Q: What does r2SCAN+rVV10 give for beta-TeI?
A: The formation energy from the elements is -0.08 eV/atom.
As measured, TeI (α, P-1) has a formation enthalpy of -7.91 kJ/mol (298.15 K, e.m.f.).